Calculated properties

When KMg2Zn2P3 (R-3m) is calculated with PBEsol, the net magnetic moment is 0.00 μB per atom.
We ran r2SCAN+rVV10 on ThB2C (R-3m) and found that its net magnetic moment is 0.00 μB per atom.